At the PBEsol level, Mo1 Si2 (I4/mmm) (C11b phase, (001) equibiaxial tensile strain, relaxed along the plane normal) shows an average in-plane true stress at 0.8% biaxial strain of 3.89 GPa, an average in-plane true stress at 2% biaxial strain of 9.26 GPa, an average in-plane true stress at 4% biaxial strain of 17.0 GPa, an average in-plane true stress at 6% biaxial strain of 23.2 GPa, an average in-plane true stress at 8% biaxial strain of 28.1 GPa and an average in-plane true stress at 10% biaxial strain of 31.7 GPa. According to LAK on r2SCAN geometries, Mo-doped ZnO (P63mc, 2.78% of Zn sites substituted, 1.2×10²¹ cm⁻³) (neutral dopants in a periodic supercell, lattice constants fixed at the undoped r2SCAN values, 3m site symmetry, without SOC) (remark: the same calculation in HSE06 missed its lab check) has a theoretical bandgap shift upon doping, measured between the host-like band edges of -0.027 eV.